Calculated properties

crystal; space group; method; formation energy [eV per atom]
Ag2HgGeSeS3; Cm; r2SCAN+rVV10; -0.26
CsAg(NO3)2; C2/m; r2SCAN+rVV10; -0.74